Within HSE06 hybrid DFT, MnGaAlTe3Se (P2) is found to have a calculated electronic band gap of 2.1 eV.